Computed values

compound & symmetry & theory & remark & highest zone-center phonon [cm-1] & experimental value \\
\hline
CaGe(BO$_{3}$)$_{2}$ & R$\bar{3}$ & r2SCAN & without LO-TO splitting & 1246 & - \\
LiEuO$_{2}$ & Pnma & r2SCAN & without LO-TO splitting & 617 & - \\
NaHF2 & Pnnm & r2SCAN & without LO-TO splitting & 1512 & NaHF2 (R-3m): highest zone-centre phonon 1500 cm⁻¹ (A2u, HF2 asymmetric stretch, broad band, vibrational and neutron spectroscopy) \\
Ba$_{3}$V$_{2}$Se$_{3}$S$_{4}$ & P6$_{3}$ & r2SCAN+rVV10 & without LO-TO splitting & 488 & - \\
Ni$_{5}$Ge$_{3}$ & C2/c & r2SCAN & without LO-TO splitting & 315 & - \\
Fe$_{2}$GeO$_{5}$ & P$\bar{1}$ & r2SCAN+U & without LO-TO splitting & 812 & - \\
VBSe$_{3}$ & R$\bar{3}$ & r2SCAN+rVV10 & without LO-TO splitting & 776 & - \\
BaCr$_{2}$As$_{2}$ & I4/mmm & r2SCAN & without LO-TO splitting & 251 & - \\
Cs2CdBr2Cl2 & I4/mmm & r2SCAN+rVV10 & without LO-TO splitting & 227 & - \\
CsVS2 & C2/c & r2SCAN+rVV10 & without LO-TO splitting & 469 & - \\
MnPtHfO6 & P42nm & r2SCAN+U & without LO-TO splitting & 790 & - \\
BaLa2BeO5 & P21/c & r2SCAN & without LO-TO splitting & 770 & - \\
YMn8Fe4 & Cm & r2SCAN & without LO-TO splitting & 306 & - \\
Sr$_{6}$Ru$_{3}$O$_{14}$ & P3 & r2SCAN & without LO-TO splitting & 805 & - \\
MgZnIn2F6 & Fm-3m & r2SCAN & without LO-TO splitting & 463 & - \\
K$_{5}$CuSb$_{2}$ & R$\bar{3}$m & r2SCAN+rVV10 & without LO-TO splitting & 248 & - \\
Ag2GeTe2S & Cmc21 & r2SCAN+rVV10 & without LO-TO splitting & 321 & - \\
LaBiO$_{3}$ & R3c & r2SCAN & without LO-TO splitting & 546 & - \\
Y$_{3}$BiO$_{7}$ & P$\bar{1}$ & r2SCAN & without LO-TO splitting & 686 & - \\
Cr$_{2}$MoF$_{8}$ & C2/m & r2SCAN+U & has imaginary modes; without LO-TO splitting & 631 & - \\
alpha-zinc metaphosphate & C2/c & r2SCAN & without LO-TO splitting & 1260 & - \\
BaSrBiSbO$_{6}$ & P$\bar{1}$ & r2SCAN & without LO-TO splitting & 675 & - \\
Sr$_{2}$CuZn$_{2}$P$_{3}$ & P6$_{3}$/mmc & r2SCAN & without LO-TO splitting & 308 & - \\
TiIrSi & Pnma & r2SCAN & without LO-TO splitting & 457 & - \\